Simulation summary

Task: estimate the HSE result for the (110) surface of Ti4TaAl5 (space group P4/mmm) (7.9 Å film).
Answer: D(E) averaged from about 0.2 eV below to about 0.2 eV above E_F 0.654 states/eV per atom

Q: What does optPBE-vdW give for the (001) monoclinic Sc4FeTe surface (space group C2/c) (10.1 Å thick layer)?
A: The D(E) averaged from about 0.2 eV below to about 0.2 eV above E_F is 1.069 states/eV per atom.

Task: estimate the r²SCAN result for the (010) orthorhombic Nb5Al surface (space group Cmmm) (6.8 Å thick layer).
Answer: D(E) averaged from about 0.2 eV below to about 0.2 eV above E_F 1.468 states/eV per atom

Q: What does OFR2 give for hexagonal TaFeB4 (space group P6/mmm)?
A: The D(E) averaged from about 0.2 eV below to about 0.2 eV above E_F is 0.349 states/eV per atom.

Task: estimate the r²SCAN result for the (001) FeSi-type PtAl surface (7.3 Å thick layer).
Answer: D(E) averaged from about 0.2 eV below to about 0.2 eV above E_F 0.320 states/eV per atom

Q: What does GGA-PBEsol give for the (100) monoclinic Ru6Pt surface (space group C2/m) (8.8 Å thick layer)?
A: The D(E) averaged from about 0.2 eV below to about 0.2 eV above E_F is 1.289 states/eV per atom.

Task: estimate the LDA result for the (11-20) surface of rhombohedral chromium aluminum carbide (Cr2AlC) (space group R3m) (8.4 Å thick layer).
Answer: D(E) averaged from about 0.2 eV below to about 0.2 eV above E_F 0.764 states/eV per atom, degree of spin polarisation around E_F 22.68 % and largest single-site spin moment (m_max) 2.583 Bohr magnetons

Task: estimate the HSE result for the (10-10) hexagonal ThPtAl surface (space group P-62m) (12.5 Å thick layer).
Answer: D(E) averaged from about 0.2 eV below to about 0.2 eV above E_F 0.463 states/eV per atom

Task: estimate the MS1 result for tetragonal Mo4Cr5 (space group I4/mmm).
Answer: D(E) averaged from about 0.2 eV below to about 0.2 eV above E_F 0.600 states/eV per atom

Task: estimate the r²SCAN result for Ti4Co5Cu (space group P4/mmm).
Answer: D(E) averaged from about 0.2 eV below to about 0.2 eV above E_F 0.831 states/eV per atom

Q: What does r²SCAN give for HfPtSi2 (space group Pmn21)?
A: The D(E) averaged from about 0.2 eV below to about 0.2 eV above E_F is 0.256 states/eV per atom.

Q: What does GGA-PBEsol give for cubic NaRhF6 (space group Fm-3m)?
A: The D(E) averaged from about 0.2 eV below to about 0.2 eV above E_F is 0.936 states/eV per atom, the degree of spin polarisation around E_F is -100 %, the G_VRH is 7.13 GPa, the Hill-averaged Young's modulus is 19.14 GPa, the elastic constant C11 is 49.17 GPa and the elastic constant C12 is 5.95 GPa.

Task: estimate the optB88-vdW result for the (100) tetragonal Ti4N5 surface (space group I4/m) (13.2 Å thick layer).
Answer: D(E) averaged from about 0.2 eV below to about 0.2 eV above E_F 0.219 states/eV per atom

Task: estimate the r2SCAN-L result for a 2D form of monoclinic HfNbS2Te2 (space group P2/m) (2 layers thick).
Answer: D(E) averaged from about 0.2 eV below to about 0.2 eV above E_F 0.576 states/eV per atom

Task: estimate the HSEsol+SOC result for the (010) orthorhombic SrRhZn surface (space group Pnma) (9.0 Å thick layer).
Answer: D(E) averaged from about 0.2 eV below to about 0.2 eV above E_F 0.312 states/eV per atom

Task: estimate the r²SCAN result for monoclinic La2Pd2Au3 (space group C2/m).
Answer: D(E) averaged from about 0.2 eV below to about 0.2 eV above E_F 0.415 states/eV per atom